compound; case; method; remark; result
α-cristobalite SiO2(101) surface with 4.9 single silanol groups/nm²; "reaction O-WCl5* + NH3 → O-WCl4(NH2)* + HCl (co-reactant's ligand exchange; following O-H* + WCl6 → O-WCl5* + HCl; the grafted W is bonded to one O of the surface), periodic cell with a 1.63 nm² cross section"; r²SCAN+rVV10; -; "E_HOMO (slab, vs. vacuum, before reaction) -8.19 eV; lowest unoccupied energy level of the starting slab with respect to vacuum -6.00 eV; post-reaction HOMO level of the slab relative to E_vac (any gaseous by-product removed) -7.73 eV; E_LUMO − E_vac of the slab after reaction, with any gaseous byproduct removed -5.23 eV"
(0001)-oriented beta-Si3N4 with surface concentrations of 6.0 NH2/nm2 and 6.0 NH/nm2; "reaction Ta-N-H* + Si2Cl6 → Ta-N-Si(SiCl3)Cl2* + HCl (next cycle's ligand exchange; following N-H* + TaCl5 → N-TaCl4* + HCl and then N-TaCl4* + NH3 → N-TaCl3(NH2)* + HCl and then N-TaCl3(NH2)* + NH3 → N-TaCl2(NH2)2* + HCl and then N-TaCl2(NH2)2* + NH3 → N-TaCl(NH2)3* + HCl and then N-TaCl(NH2)3* + NH3 → N-Ta(NH2)4* + HCl; the grafted Ta is bonded to one NH of the surface; SiCl3 = trichlorosilyl), periodic cell with a 1.50 nm² cross section"; r²SCAN+rVV10; -; "E_HOMO (slab, vs. vacuum, before reaction) -4.36 eV; lowest unoccupied energy level of the starting slab with respect to vacuum -0.98 eV"
H-covered Si(110) with one adatom bound to each topmost Si; "etch step (*Si)(*SiH)Si(OH)2 + H2O(g) + NH3(g) → (*Si)Si(OH)3 + *SiH2 + NH3(g) (H2O breaking the Si-Si chain bond, with NH3 as the proton's relay; once the site has reacted with 1 H2O), periodic slab with a lateral area of 1.25 nm²"; r²SCAN+rVV10; its k-points omit Γ, so the gap may be too wide; "HOMO level of the slab before the etch step (E_vac = 0) -5.18 eV; pre-reaction lowest unoccupied energy level of the slab with respect to vacuum -3.14 eV"
bare p(2×2)-reconstructed Si0.5Ge0.5(100) with buckled dimers; "etch step (*Ge)2(*SiCl)GeCl → the surface without it + GeCl2(g) (GeCl2 leaving, with its neighbour's Cl; once the site has reacted with 1 Cl2), periodic slab with a lateral area of 1.22 nm²"; r²SCAN+rVV10; "its k-points omit Γ, so the gap may be too wide; one random arrangement of the alloy"; "HOMO level of the slab before the etch step (E_vac = 0) -5.67 eV; pre-reaction lowest unoccupied energy level of the slab with respect to vacuum -5.00 eV"
H-covered Ge(111) with one adatom bound to each topmost Ge; etch step (*Ge)GeH(OH)2 + HF(g) + H2O(g) → *GeH + GeHF(OH)2(g) + H2O(g) (HF breaking the last Ge-Ge back bond, with H2O as the proton's relay), periodic slab with a lateral area of 1.25 nm²; r²SCAN+rVV10; its k-points omit Γ, so the gap may be too wide; "HOMO level of the slab before the etch step (E_vac = 0) -4.74 eV; pre-reaction lowest unoccupied energy level of the slab with respect to vacuum -3.25 eV; E_HOMO of the reacted slab (E_vac = 0, any gas product removed) -4.69 eV; vacuum-referenced energy of the slab's lowest unoccupied state after reaction and desorption of any volatile product -3.21 eV"
H-covered AlN(000-1); "reaction GeH4(g) + H* → GeH3* + H2(g) (exchange with a surface group; the molecule's Ge atom gives one of its own H atoms to the leaving group, and takes the surface's) at a surface N atom, H on three top atoms in four, 1.00 nm² cell"; r²SCAN+rVV10; its k-points omit Γ, so the gap may be too wide; "E_HOMO (slab, vs. vacuum, before reaction) -4.29 eV; lowest unoccupied energy level of the starting slab with respect to vacuum -0.69 eV; post-reaction HOMO level of the slab relative to E_vac (any gaseous by-product removed) -4.45 eV; E_LUMO − E_vac of the slab after reaction, with any gaseous byproduct removed -0.80 eV"